DFT results

Sc2ZrAlN (P4/mmm) | r2SCAN | interband ε2 (3 eV): 15 | interband ε2 (5 eV): 5.4